Simulation summary

Si<sub>42</sub>C<sub>10</sub>O<sub>64</sub> model of amorphous silicon oxycarbide containing 9 at.% carbon and no hydrogen, reaction Si-O + HBr → Si-Br + H-O of one molecule with one Si-O bond, arithmetic mean across 3 typical bonds; rev-vdW-DF2 on r2SCAN+rVV10 geometries (remark: the same calculation in r2SCAN+rVV10 missed its lab check on reaction energies; the glass is a bond-switching model; at some sites the attacked bond doesn't fully break); reaction energy (from the free gas and the empty glass, negative if favourable): 1.44 eV
bare wurtzite ZnO(10-10), reaction AlMe2* → AlMe* + Me* (further dissociation; following AlMe3 → AlMe2* + Me*; the grafted Al is bonded to two O and one Zn of the surface), 1.34 nm² cell; HSE06-D3(BJ)//r2SCAN+rVV10 (remark: not checked against measurements); reaction energy: -0.06 eV
reaction of adsorbed Zn(C<sub>2</sub>H<sub>5</sub>)<sub>2</sub> with adsorbed WF<sub>6</sub> to form adsorbed Zn(C<sub>2</sub>H<sub>5</sub>)<sub>2</sub>F and WF<sub>5</sub> on W(110); r2SCAN+rVV10//rev-vdW-DF2 (remark: this method puts whole depositions too far uphill; an adsorbed state has a lower form, perhaps behind a barrier; an adsorbate has partly split); reaction energy (each species adsorbed separately): -1.92 eV
reaction MoCp2* + O* → Mo(cyclo[CCHCHCHCH])(Cp)* + OH* on Mo(111); RPBE//rev-vdW-DF2 (remark: this method puts whole depositions too far uphill; an adsorbate's ring lies on the surface, and has nearly left its metal); reaction energy (each species adsorbed separately): 0.02 eV
the reaction CHNH* → HCN* + H* on Al/Cu-terminated η2-CuAl(001) (axes b < c < a); RPBE//rev-vdW-DF2 (remark: not checked against measurements); reaction energy (each species adsorbed separately): 0.70 eV
amorphous La2Hf2O7, reaction La-O + NH3 → La-NH2 + H-O of one molecule with one La-O bond, mean over 3 typical bonds; PBE0-D3(BJ) on r2SCAN+rVV10 geometries (remark: the same calculation in r2SCAN+rVV10 missed its lab check on reaction energies; a learned potential made the glass; the search is unsure in glasses with a metal; at some sites the attacked bond doesn't fully break; at some sites it includes a lasting rearrangement of the glass; at some sites the energy may include a settling of the glass); reaction energy (from the free gas and the empty glass, negative if favourable): 1.02 eV
Hf(NH<sub>3</sub>)F<sub>4</sub>* → Hf(NH<sub>2</sub>)(HF)F<sub>3</sub>* on Hf/N-terminated HfN(100); RPBE//rev-vdW-DF2 (remark: this method puts whole depositions too far uphill); reaction energy (each species adsorbed separately): 1.46 eV
reaction Si(CH3)3(N(C(CH3)(NCH(CH3)2))(CH(CH3)2))* → Si(CH3)2(N(C(CH3)(NCH(CH3)2))(CH(CH3)2))* + CH3* on Co(0001); r2SCAN+rVV10//rev-vdW-DF2 (remark: not checked against measurements); reaction energy (each species adsorbed separately): -1.08 eV
the reaction HCOOH* → HCO* + OH* on Ru(0001) precovered with 4.9 C2H5 per nm², 1.02 nm² cell; optB88-vdW//rev-vdW-DF2 (remark: not checked against measurements; the layer has a lower arrangement that the search missed; the search may have missed a lower arrangement of the layer); reaction energy (each species adsorbed separately): -0.35 eV
the reaction CH3CH(CH3)NC(CH3)NC(CH3)CH3* → CH3CH(CH2)NC(CH3)NC(CH3)CH3* + H* on Al-terminated NiAl(100); RPBE//rev-vdW-DF2 (remark: not checked against measurements); reaction energy (each species adsorbed separately): -0.34 eV
surface reaction cyclo[CCH<sub>2</sub>CH<sub>2</sub>CHCHCH<sub>2</sub>CH<sub>2</sub>CH](ads) → cyclo[CCH<sub>2</sub>CH<sub>2</sub>CHCHCH<sub>2</sub>CHCH](ads) + H(ads) on Rh(100); RPBE//rev-vdW-DF2 (remark: not checked against measurements); reaction energy (each species adsorbed separately): -0.45 eV
dissociation of adsorbed COOH into adsorbed COH and O on Ir(100); r2SCAN+rVV10//rev-vdW-DF2 (remark: not checked against measurements); reaction energy (each species adsorbed separately): 0.19 eV
4H-SiC(0001) surface with each topmost Si atom terminated by one H atom, etch step (*C)3Si• + XeF2(g) → (*C)3SiF + XeF(g) (the dangling bond taking F from XeF2), A<sub>cell</sub> = 0.98 nm²; rev-vdW-DF2//r2SCAN+rVV10 (remark: not checked against measurements; on the hexagonally stacked one of this polytype's two terraces); reaction energy (from the separated reactants to the separated products): -3.73 eV; reaction energy (from the separated reactants to the adsorbed products, before desorption): -3.86 eV; desorption energy of the gaseous product: 0.13 eV
SiFI3* → SiI3* + F* on Co/Si-terminated CoSi2(110); optB88-vdW//rev-vdW-DF2 (remark: not checked against measurements); reaction energy (each species adsorbed separately): -0.84 eV
SiF<sub>2</sub>N(CH<sub>3</sub>)<sub>2</sub>(ads) → N(CH<sub>3</sub>)<sub>2</sub>(ads) + SiF<sub>2</sub>(ads) on HfSi(210) (Si termination, cell axes b < c < a); RPBE//rev-vdW-DF2 (remark: not checked against measurements); reaction energy (each species adsorbed separately): 0.39 eV
the reaction CN* → C* + N* on Al/Co-terminated CoAl(110) precovered with 3.3 I per nm², 0.91 nm² cell; rev-vdW-DF2 (remark: not checked against measurements); reaction energy (each species adsorbed separately): 0.28 eV